SevenNet-0 (machine-learned potential) predicts that Al2 O5 Si1 (No. 63) has a formation enthalpy of -2.87 eV atom⁻¹. Experimentally, Al2 O5 Si1 (sillimanite, Pnma) has a formation enthalpy of -2587.8 kJ/mol (298 K). PET-OMat-S (machine-learned potential) gives Cr1 Fe1 Sb2 (No. 164) a formation enthalpy of 0.06 eV atom⁻¹. PBE predicts that Au1 O2 Rb1 (No. 63) (remark: doubtful: it includes the strain energy of another functional's geometry) has a formation enthalpy of -0.80 eV atom⁻¹. MACE-MPA-0+D3(BJ) (machine-learned potential) gives ZrTiP2Cl2 (Pm) a formation enthalpy of -1.07 eV atom⁻¹. SevenNet-0 (machine-learned potential) gives Ag2 K1 Na1 Se2 (No. 8) a formation enthalpy of -0.65 eV atom⁻¹. PBEsol predicts that Ca3 Hf4 O12 Sn1 (No. 204) has a formation enthalpy of -3.24 eV atom⁻¹. PBE predicts that Mg3NP (Pnma) has a formation enthalpy of -0.76 eV atom⁻¹. LDA predicts that Al1 As1 Pd1 Ti1 (No. 31) (remark: doubtful: it includes the strain energy of another functional's geometry) has a formation enthalpy of -0.53 eV atom⁻¹. PBEsol+D3(BJ) gives Ga1 In3 N4 (No. 8) (remark: doubtful: it includes the strain energy of another functional's geometry) a formation enthalpy of -0.30 eV atom⁻¹. PBEsol predicts that Al1 Ga1 Hf1 Mo1 O8 (No. 8) has a formation enthalpy of -2.53 eV atom⁻¹. PET-MAD-S 1.6+D3(BJ) (machine-learned potential) predicts that Br3 Cl1 Ti1 (No. 3) has a formation enthalpy of -1.64 eV atom⁻¹. PBEsol predicts that C1 Hf1 N2 Ti2 (No. 44) has a formation enthalpy of -1.59 eV atom⁻¹. LDA predicts that Mo1 Se4 Ta1 (No. 8) (remark: doubtful: it includes the strain energy of another functional's geometry) has a formation enthalpy of -0.78 eV atom⁻¹. MACE-MPA-0 (machine-learned potential) gives costibite CoSbS (No. 31) a formation enthalpy of -0.35 eV atom⁻¹. r2SCAN predicts that Hf1 N1 (No. 194) (remark: doubtful: it includes the strain energy of another functional's geometry) has a formation enthalpy of -1.97 eV atom⁻¹. As measured, Hf1 N1 (B1, Fm-3m) has a formation enthalpy of -88.2 kcal/mol, or -1.91 eV/atom (298 K). AM05 gives Hf2 Nb1 O8 V1 (No. 82) (remark: doubtful: it includes the strain energy of another functional's geometry) a formation enthalpy of -3.10 eV atom⁻¹. AM05 predicts that Hf1 N3 Ti2 (No. 139) (remark: doubtful: it includes the strain energy of another functional's geometry) has a formation enthalpy of -2.02 eV atom⁻¹. PBEsol predicts that CoCu (P-6m2) has a formation enthalpy of 0.16 eV atom⁻¹. PBEsol predicts that Mg1 O5 Zr2 (No. 63) has a formation enthalpy of -3.31 eV atom⁻¹. r2SCAN gives Ge6 Ti2 W1 (No. 21) a formation enthalpy of -0.23 eV atom⁻¹. MACE-MPA-0 (machine-learned potential) predicts that Cr1 Se2 Ti1 (No. 164) has a formation enthalpy of -0.70 eV atom⁻¹. r2SCAN gives PdPtGeSi (Pm) (remark: doubtful: it includes the strain energy of another functional's geometry) a formation enthalpy of -0.52 eV atom⁻¹. PBE predicts that Cu2 Ru4 Ta3 Ti3 (No. 164) has a formation enthalpy of -0.36 eV atom⁻¹. vdW-DF gives Hf1 O8 Sn2 Zr1 (No. 16) a formation enthalpy of -2.54 eV atom⁻¹.